Formula; Symmetry; System; Functional; Result
InScO3; No. 161; (10-10) plane strained biaxially by -0.5%; RPBE; calculated energy band gap 2.5 eV
Mg2MnVF10; P21/c; -; PBE+U; highest spin magnetic moment among all atomic sites 3.820 μ_B
Ga2InScO6; No. 164; strained +1.5% in shear between [0001] and [1-100]; GGA-PBE; "mean NN distance 2.003 angstrom; distance from oxygen to the closest atom in its first coordination shell 1.933 angstrom; longest O bond length in the first coordination shell 2.224 angstrom"
ZrBrCl; No. 129; -; TPSS; density of electronic states g(E) within roughly 0.2 eV on either side of the Fermi level 1.583 states/eV per atom